Simulation summary

HSE06@PBE run on ordered Mg0.6Zn0.4O (#12), Au_Zn, 1 out of 6 (remark: doubtful) finished: calculated largest energy gap near the Fermi level = 1.771 eV
PBEsol run on Mg7Ge7C2N12 (#148), widely separated impurity pair finished: calculated largest energy gap near the Fermi level = 1.865 eV, calculated occupied-unoccupied gap = 0.000 eV
PBE run on HfSi5N8 (#82), neutral V_N (next to 3 Si), 28-site supercell finished: calculated largest energy gap near the Fermi level = 1.189 eV, calculated occupied-unoccupied gap = 0.244 eV
LDA run on In4Ga3P6As (Cm), Pb substituting for In (site 3 of 4), 12.5% Pb finished: calculated largest energy gap near the Fermi level = 0.275 eV, calculated occupied-unoccupied gap = 0.000 eV